{"compound": "AlOs", "space_group": "Pm-3m, No. 221", "system": "point defect Ir_{Al}", "method": "DFT-r2SCAN", "remark": "not checked against measurements", "defect formation energy of dissolved Ir, chemical potentials fixed by bulk Ir and bulk Al [eV]": 2.09}
{"compound": "zinc blende Si0.5Ge0.5", "system": "(Sn_{Ge} + F_{i}) complex, an ordered alloy, charge -1, C3v symmetry, local vibrational mode: the 3rd highest of 3, 2-fold degenerate, in a phonon gap", "method": "DFT-r2SCAN", "remark": "its lab check passed, but had no case like this; may depend on the cell's size and k-points", "mode frequency (harmonic) [1/cm]": 267}
{"compound": "substitutionally In-doped w-CdS (P6_3mc), In on 6.25% of the Cd sites, 1.2×10²¹ cm⁻³", "system": "without spin-orbit coupling, r2SCAN+rVV10 cell size and shape kept as before doping, periodically spaced neutral dopants", "method": "HSE06 on r2SCAN geometries", "remark": "this method missed its lab check; the Fermi level is uncertain", "E_F − E_V [eV]": 3.228, "upward shift of the absorption onset energy [eV]": 1.155}
{"compound": "amorphous 1:2:1 indium-gallium-zinc oxide", "system": "O atom (bonded to 2 Ga and 1 Zn; 3.48 Å from the defect) at an O vacancy holding two H (charge 0; as two H on metals; the missing O was bonded to 2 In, 1 Ga and 1 Zn; nearest metals Zn at 2.1 Å, In at 2.2 Å, Ga at 2.3 Å, In at 2.4 Å and In at 3.3 Å)", "method": "LAK on r2SCAN geometries", "remark": "such values missed their lab check; a learned potential made the glass", "¹⁷O quadrupolar coupling constant C_Q [MHz]": 4.43}
{"compound": "gaseous Mo(NtBu)2Br2", "system": "name: dibromobis(tert-butylimido)molybdenum", "method": "binary-encounter-Bethe (BEB) theory on G0W0 levels//ωB97X-D3(BJ)", "remark": "not checked against measurements", "total electron impact ionisation cross-section at 70 eV [Å²]": 40.9, "total electron impact ionisation cross-section at 100 eV [Å²]": 39.4, "total electron impact ionisation cross-section at 200 eV [Å²]": 30.8, "total electron impact ionisation cross-section at 500 eV [Å²]": 17.8, "total electron impact ionisation cross-section at 1000 eV [Å²]": 10.8}
{"compound": "diamond(111), with one H on each top C atom, after replacing 13.7 H per nm² by Cl", "system": "removal of one surface atom as CCl2(g), 0.88 nm^2 surface supercell", "method": "r2SCAN+rVV10", "remark": "not checked against measurements; an upper bound; its electronic state is in doubt; this coverage is unstable against its neighbours, or a lower structure was missed", "removal energy at the easiest site found, with any ligands taken from the surface [eV]": 3.90}
{"compound": "AlH2 on Al-terminated Al3Ta(110) with 17.9 Ta atoms per nm² preadsorbed", "system": "cell cross-section 1.4 nm^2", "method": "rev-vdW-DF2", "remark": "an adsorbed state may be short-lived", "net atoms-in-molecules (AIM) charge of the adsorbate [e]": -0.52, "work-function difference between the surface with and without the adsorbate [eV]": 0.10, "highest unscaled harmonic adsorbate frequency ω_max [1/cm]": 1241}
{"compound": "monoclinic HfO2", "space_group": "P21/c", "system": "Nb on Hf's site next to Y on Hf's site, charge -1, spin 1/2, about C1 symmetry, nucleus: Hf with 7 O at 2.04 to 2.24 Å, 3.4 Å from the atom with the most spin", "method": "DFT-HSE06", "remark": "hardly checked against measurements for such a metal; the isotropic part lacks core polarization", "smallest-magnitude principal value of the ¹⁷⁷Hf hyperfine tensor [MHz]": 16.9, "¹⁷⁷Hf principal hyperfine coupling constant (middle by magnitude) [MHz]": 17.6, "largest-magnitude principal value of the ¹⁷⁷Hf hyperfine tensor [MHz]": 18.4}
{"compound": "monoclinic ZrO2", "space_group": "P21/c", "system": "Mn on Zr's site, charge +1, spin 2, about C1 symmetry, nucleus: O with 1 Mn at 1.83 Å and 2 Zr at 2.13 to 2.20 Å, 1.83 Å from the atom with the most spin", "method": "PBEsol on HSE06 geometries", "Fermi contact hyperfine coupling a_iso of ¹⁷O [MHz]": -2.07, "¹⁷O dipolar hyperfine coupling T (A∥ = a_iso + 2T) [MHz]": -6.27, "¹⁷O nuclear quadrupole coupling e²Qq/h [MHz]": -2.87, "Voronoi spin population of the atom [electrons]": 0.194}
{"compound": "Ge3N4", "space_group": "P6_3/m, No. 176", "system": "β-Si3N4-type phase, (0001)[-12-10] slip system, shear with all other strains free to relax", "method": "RPBE", "τ_true(γ = 21%) [GPa]": 12.5, "τ_true(γ = 22.8%) [GPa]": 13.3, "τ_true(γ = 23.6%) [GPa]": 13.5, "τ_true(γ = 24.1%) [GPa]": 13.4}
{"compound": "dissociation of adsorbed NH3 into adsorbed NH2 and H on I-precovered Mo(321) (6.3 I atoms per nm²)", "system": "cell cross-section 1.11 nm^2", "method": "optB88-vdW//rev-vdW-DF2", "remark": "not checked against measurements", "reaction energy E_rxn, non-interacting separate adsorbates [eV]": -0.64}
{"compound": "InGaZnO4 (amorphous, initially bare) after HF adsorption to a surface coverage of 3.4 per square nanometer", "system": "reaction HF(g) → HF(surface, split or whole), 1.16 nm^2 surface supercell", "method": "rev-vdW-DF2//r2SCAN+rVV10", "remark": "not checked against measurements; a rebuilt layer, which a real surface needn't reach; one patch of a glass that a learned potential made", "mean reaction energy between zero coverage and this coverage [eV]": -1.73, "average reaction energy from 1.7 per nm² to this coverage [eV]": -1.86}
{"compound": "amorphous InZnO_x (In/Zn = 1/2)", "system": "O atom (bonded to 1 In and 2 Zn at 1.92 to 2.15 Å), non-defective cell, melt-quench realization 7", "method": "LAK on r2SCAN geometries", "remark": "such values missed their lab check; a learned potential made the glass", "¹⁷O quadrupolar coupling constant C_Q [MHz]": 4.20}
{"compound": "GaN", "system": "(Mg_{Ga} + F_{i}) complex, charge -1, spin 1/2, about Cs symmetry, nucleus: N with 3 Ga at 1.89 to 1.95 Å, with the most spin", "method": "r2SCAN on HSE06 geometries", "remark": "in a test radical the isotropic part was over 25% off the all-electron value", "¹⁴N isotropic hyperfine coupling constant [MHz]": 57.7, "nitrogen-14 anisotropic hyperfine parameter (A∥ − a)/2 [MHz]": 38.2}
{"compound": "ceria (CeO2)", "space_group": "Fm-3m", "system": "interstitial Pt, with the pure elements as reservoirs", "method": "rev-vdW-DF2 with HSE06 band edges", "remark": "a lower state may be missing; not checked against measurements", "defect formation energy E^f for a mid-gap Fermi level [eV]": 3.53, "equilibrium charge state for a mid-gap Fermi level [e]": 2}
{"compound": "one niobium atom on an unsupported 1T-PtSe2 monolayer with two selenium vacancies, one on each side, at the closest possible distance", "system": "transition state for permeation through the layer", "method": "r2SCAN+rVV10", "distance from the sheet's mid-plane [Å]": 0.07, "QTAIM charge of Nb [e]": 1.53, "Hirshfeld-partitioned spin magnetization on Nb [μB]": 0.55, "total spin magnetic moment [μB]": 1, "shortest Nb–Pt distance d_min [Å]": 2.38, "shortest Nb–Se distance d_min [Å]": 2.64}
{"compound": "yttrium aluminum garnet (Al5Y3O12)", "system": "point defect Se_{O}", "method": "G0W0 from r2SCAN + r2SCAN relaxation energies", "remark": "an unsure finite-size correction; the carriers may be the host's own; a charge may not be stable; the host's gap may be too narrow; not converged with the cell's size; not checked against measurements", "(6+/4+) CTL above the VBM [eV]": 0.74}
{"compound": "Sc(Me-amd)3 adsorbed on Al/Sc-terminated Al3Sc(111) precovered with 15.3 Al per nm²", "system": "2.03 nm² cell, Me-amd: N,N'-dimethylacetamidinate", "method": "RPBE//rev-vdW-DF2", "remark": "the same calculation in rev-vdW-DF2 missed its lab check on clean surfaces; the surface itself rearranges; the layer rearranges into a higher form than its reference, and a lower one may exist; it binds differently on the clean surface", "change in adsorption energy relative to the clean surface (positive = weaker binding) [eV]": -0.54}
{"compound": "ZrO2:(Ba,Mo) in the polar Pca2₁ phase, on 3.12% and 3.12% of cation sites respectively", "system": "stress-free, single Zr30BaMoO64 special quasirandom structure, collective polarization reversal through the nonpolar tetragonal intermediate", "method": "r2SCAN+rVV10", "volume per cation at the transition state [Å³]": 34.69, "calculated electronic band gap (at the transition state) [eV]": 2.41}
{"compound": "(101)-oriented alpha-cristobalite SiO2 with a silanol number of 4.9 OH/nm2 (all single silanols)", "system": "reaction O-H* + Si2Cl6 + NMe3 → O-Si(SiCl3)Cl2* + NMe3·HCl (first ligand exchange; SiCl3 = trichlorosilyl), slab area 1.63 nm² per cell", "method": "rev-vdW-DF2//r2SCAN+rVV10", "remark": "r2SCAN+rVV10 missed its lab check on barriers; a higher saddle may lie on the way; other bonds change too; the relay never takes the proton", "activation energy (from an intermediate) [eV]": 1.26, "transition state energy E_TS referenced to the non-interacting reactants [eV]": -0.86, "backward activation energy from the adsorbed product complex [eV]": 1.67, "overall energy barrier including desorption (largest rise from any state to a subsequent one) [eV]": 1.37}
{"compound": "gas-phase ligand exchange Cu(dmap)2 + Al(CH3)2Cl → Cu(dmap)Cl + Al(dmap)(CH3)2", "system": "dmap: 1-dimethylamino-2-propoxide", "method": "PW6B95-D3(BJ)//ωB97X-D3(BJ)", "remark": "not checked against measurements", "ΔH of reaction at 298 K [kJ/mol]": -70.5}
{"compound": "first intermediate of Ge–O bond scission in Ge(OH)3-OGe(OH)3 (GeO2 cluster model) by HF in water", "system": "2 further explicit waters, etchant at 1 mol/L, associative path; at this point: adduct", "method": "ωB97M-V/SMD//B3LYP-D4", "bond order (Wiberg) of the Ge–O linkage to the departing fragment": 0.58, "IAO charge on the central Ge atom [e]": 1.77, "charge of the departing O atom in the intrinsic atomic orbital basis [e]": -0.96, "Wiberg bond index of the newly formed Ge–F bond": 0.47}
{"compound": "Ti3AlC(001)/amorphous HfO2/Ti3AlC(001)", "system": "O atom (bonded to 4 Hf at 2.03 to 2.46 Å; 3.2 Å from the defect's centre; 4.5 Å into the amorphous HfO2 from the electrode's outer plane) at Cl on O's site (1.9 Å into the amorphous HfO2 from the electrode's outer plane) in a stack", "method": "PBEsol ΔSCF on r2SCAN geometries", "remark": "atoms' shifts narrowly missed their lab check; one small model of the interface; the stack's own moments are left out; the shift's zero is unsure by a few tenths of an eV", "ΔE_B(O 1s) relative to the mean E_B 3 to 5.5 Å from the metal in amorphous HfO2 without the defect [eV]": -0.17, "O 1s core-level shift in the initial-state approximation, referenced to the average over sites 3–5.5 Å from the metal in defect-free a-HfO2 [eV]": -0.17, "screening part of the O 1s XPS chemical shift, measured from the mean line position 3–5.5 Å away from the metal in amorphous HfO2 with the defect absent [eV]": 0.00}
{"compound": "P-substituted 2H-MoTe2 (P63/mmc, 1% of Te replaced, N_P = 2.6×10²⁰ cm⁻³)", "system": "layered bulk, neutral dopants in a periodic supercell, undoped r2SCAN+rVV10 lattice parameters, without SOC", "method": "TASK on r2SCAN+rVV10 geometries", "remark": "not checked against measurements; the valence band edge is ill-defined", "calculated average minority-spin in-gap impurity band energy relative to the VBM [eV]": 0.28, "calculated bottom of the in-gap minority-spin impurity band, measured from the valence band maximum [eV]": 0.27, "calculated highest energy of the dopant-induced gap band in the minority spin channel with respect to the VBM [eV]": 0.29, "degree of filling of the minority-spin dopant band in the forbidden gap [%]": 1, "weight of the minority-spin in-gap impurity states on the P site [%]": 16, "contribution of the atoms neighboring P to the minority-spin in-gap impurity band [%]": 21}